Computed values

rigid-ion Morse (force field) predicts that the (100) surface of ZrTiO4 in Pmn21 (7.8 Å film) has a specific surface energy of 0.90 J/m2.